Computed values

HSE run on Nb3Mo3CoAl in R3, Au substituting for Co, 1 in 4 (remark: doubtful: it includes the strain energy of another functional's geometry) finished: substitution energy = -0.08 eV
r²SCAN run on Ba5Nb4O15 in P-3m1, No. 164, Pd_Nb defect (3-fold site), sublattice concentration 1/4 finished: substitution energy = 10.63 eV
HSE run on LaYSbTe in R3m, No. 160, Bi_Sb defect, sublattice concentration 1/7 (remark: doubtful: it includes the strain energy of another functional's geometry) finished: substitution energy = 0.58 eV
r2SCAN-L run on La2Ir3AgSb4 in C222, No. 21, Sn_Sb defect (site 3 of 3), sublattice concentration 1/12 (remark: doubtful: it includes the strain energy of another functional's geometry) finished: substitution energy = 0.26 eV